With PET-MAD (a learned potential, free layers: 1, layers: 3), we obtain for an oxygen adlayer on a Pd(111) slab strained by +5% an O adsorption energy at 1/4 ML coverage of -2.55 eV, a differential O adsorption energy from 1/4 to 1/2 ML of -2.02 eV, a differential O adsorption energy from 1/2 to 1 ML of -0.868 eV and a ν(O–surface) at 1/4 ML coverage of 393 cm-1.
Calculations on oxygen on +3%-strained Ni_ML/Cu(111) with PET-MAD (a learned potential) yield an O adsorption energy at 1/4 ML coverage of -4.06 eV, a differential O adsorption energy from 1/4 to 1/2 ML of -3.21 eV, a differential O adsorption energy from 1/2 to 1 ML of -1.62 eV and a ν(O–surface) at 1/4 ML coverage of 472 cm-1.
Calculations on oxygen on Os_ML/Ir(111) with r²SCAN (our DFT code, four layers) yield an O adsorption energy at 1/4 ML coverage of -2.72 eV and a ΔΦ at 1/4 ML of -0.052 eV.
With PET-MAD (a learned potential), we obtain for the O-covered W–Os–W(110) surface under a strain of -2% an O adsorption energy at 1/4 ML coverage of -5.89 eV, a differential O adsorption energy from 1/4 to 1/2 ML of -4.74 eV, a differential O adsorption energy from 1/2 to 1 ML of -4.59 eV and a ν(O–surface) at 1/4 ML coverage of 521 cm-1.
Calculations on oxygen on -3%-strained Rh_ML/Au(111) with PET-MAD (a learned potential) yield an O adsorption energy at 1/4 ML coverage of -3.96 eV, a differential O adsorption energy from 1/4 to 1/2 ML of -3.23 eV, a differential O adsorption energy from 1/2 to 1 ML of -2.28 eV and a ν(O–surface) at 1/4 ML coverage of 456 cm-1.
Calculations on chemisorbed oxygen on Ir(111) with r²SCAN (our DFT code, free layers: 2, k points: 12, layers: 4) yield an O adsorption energy at 1/4 ML coverage of -1.76 eV, a differential O adsorption energy from 1/4 to 1/2 ML of -1.48 eV, a differential O adsorption energy from 1/2 to 1 ML of -0.527 eV and a ν(O–surface) at 1/4 ML coverage of 491 cm-1.
With PET-MAD (a learned potential), we obtain for oxygen on a monolayer of V on Ni on V(110) at -4.8% strain an O adsorption energy at 1/4 ML coverage of -6.00 eV, a differential O adsorption energy from 1/4 to 1/2 ML of -5.43 eV, a differential O adsorption energy from 1/2 to 1 ML of -4.08 eV and a ν(O–surface) at 1/4 ML coverage of 512 cm-1.
With PET-MAD (a learned potential), we obtain for oxygen on Ru_ML/Re(0001) an O adsorption energy at 1/4 ML coverage of -3.61 eV, a differential O adsorption energy from 1/4 to 1/2 ML of -3.37 eV, a differential O adsorption energy from 1/2 to 1 ML of -2.34 eV and a ν(O–surface) at 1/4 ML coverage of 491 cm-1.
With r²SCAN (VASP), we obtain for oxygen on Sc(0001) an O adsorption energy at 1/4 ML coverage of -6.76 eV, a differential O adsorption energy from 1/4 to 1/2 ML of -6.72 eV, a differential O adsorption energy from 1/2 to 1 ML of -6.70 eV and a ν(O–surface) at 1/4 ML coverage of 284 cm-1.
Calculations on the +8.2%-strained Mg/Pd/Pt(111) surface (one Mg layer) with adsorbed oxygen with r²SCAN (VASP) yield an O adsorption energy at 1/4 ML coverage of -4.04 eV, a differential O adsorption energy from 1/4 to 1/2 ML of -3.87 eV, a differential O adsorption energy from 1/2 to 1 ML of -2.98 eV and a ν(O–surface) at 1/4 ML coverage of 353 cm-1.
Calculations on an oxygen adlayer on a Re(0001) slab strained by +3% with r²SCAN (VASP) yield an O adsorption energy at 1/4 ML coverage of -3.97 eV, a differential O adsorption energy from 1/4 to 1/2 ML of -3.89 eV, a ΔΦ at 1/4 ML of 0.022 eV and a ν(O–surface) at 1/4 ML coverage of 528 cm-1.
Calculations on oxygen on Tc_ML/Ru(0001) with PET-MAD (a learned potential) yield an O adsorption energy at 1/4 ML coverage of -4.37 eV, a differential O adsorption energy from 1/4 to 1/2 ML of -4.23 eV, a differential O adsorption energy from 1/2 to 1 ML of -3.96 eV and a ν(O–surface) at 1/4 ML coverage of 520 cm-1.
With r²SCAN (VASP, four layers), we obtain for oxygen on Re_ML/Pd(111) an O adsorption energy at 1/4 ML coverage of -3.74 eV, a differential O adsorption energy from 1/4 to 1/2 ML of -3.51 eV, a differential O adsorption energy from 1/2 to 1 ML of -3.16 eV, a ΔΦ at 1/4 ML of -0.26 eV and a ν(O–surface) at 1/4 ML coverage of 506 cm-1.
Calculations on the O-covered Ru–Rh–Ru(0001) surface under a strain of +2% with the mean of r²SCAN and BEEF-vdW yield an O adsorption energy at 1/4 ML coverage of -2.98 eV, a differential O adsorption energy from 1/4 to 1/2 ML of -2.51 eV, a differential O adsorption energy from 1/2 to 1 ML of -1.90 eV, a ΔΦ at 1/4 ML of 0.21 eV, a ν(O–surface) at 1/4 ML coverage of 446 cm-1 and an energy to exchange the top two layers with adsorbed oxygen of 0.039 eV atom⁻¹.
Calculations on an oxygen adlayer on a Be(0001) slab strained by -4% with PET-MAD (a learned potential) yield an O adsorption energy at 1/4 ML coverage of -4.25 eV, a differential O adsorption energy from 1/4 to 1/2 ML of -3.73 eV, a differential O adsorption energy from 1/2 to 1 ML of -0.929 eV and a ν(O–surface) at 1/4 ML coverage of 540 cm-1.
Calculations on chemisorbed oxygen on Cu(111) with BEEF-vdW (VASP) yield an O adsorption energy at 1/4 ML coverage of -1.40 eV, a differential O adsorption energy from 1/4 to 1/2 ML of -0.0686 eV, a differential O adsorption energy from 1/2 to 1 ML of 1.26 eV, a ΔΦ at 1/4 ML of 1.1 eV and a ν(O–surface) at 1/4 ML coverage of 443 cm-1.